First-principles data

AlN(101̄0) surface without adsorbates, neutral Ga atom on Al's site, 1.23 nm² cell | RPBE//r2SCAN+rVV10 (remark: r2SCAN+rVV10 missed its lab check) | total-energy difference E_surface layer − E_6th layer -0.41 eV | ΔE_seg from layer 6 to layer 2, negative when the atom prefers layer 2 0.05 eV | ΔE_seg from layer 6 to layer 3, negative when the atom prefers layer 3 -0.03 eV | fourth-layer segregation energy, referenced to the sixth layer, negative if favourable -0.01 eV